Simulation summary

Q: What does RPBE//rev-vdW-DF2 give for Al(C2H5)3 adsorbed on the N(CH3)2-precovered Al-terminated Al3Ta(110) surface (2.9 N(CH3)2/nm²) (1.4 nm² surface supercell) (remark: the same calculation in rev-vdW-DF2 missed its lab check on clean surfaces; it may split as it lands; an adsorbed state may be short-lived; it binds differently on the clean surface)?
A: The change in adsorption energy from the clean surface (positive if weaker) is 0.34 eV.

Task: estimate the RPBE on r²SCAN geometries result for Au on Si's site in TiSi (space group Pnma) (remark: not checked against measurements).
Answer: solution energy (against bulk Au and bulk Si) 1.43 eV

Task: estimate the HSE06 on r²SCAN geometries result for an In atom (bonded to 5 O; 1.95 Å from the defect) at an O vacancy (charge +2; the missing O was bonded to 3 In; nearest metals In at 1.9 Å, In at 2.2 Å, In at 2.5 Å, In at 3.0 Å and In at 3.2 Å) in In-Zn-O in the amorphous phase (In:Zn at. ratio 2:1) (remark: such values missed their lab check, which had only other elements; a learned potential made the glass).
Answer: quadrupole coupling C_Q of ¹¹⁵In 224 MHz

Task: estimate the r²SCAN on HSE06 geometries result for a defect pair of carbon replacing oxygen and calcium replacing gallium in beta-Ga2O3 (space group C2/m) (charge 0, spin 1/2, on the O site with 3 Ga at a mean 1.91 Å and the Ga site with 6 O at a mean 2.00 Å, about C1 symmetry, nucleus: Ga with 6 O at 1.90 to 2.08 Å, 4.45 Å from the atom with the most spin).
Answer: quadrupole coupling eQVzz/h of ⁶⁹Ga -11.0 MHz and net spin on the atom (in its Voronoi cell) 0.003 electrons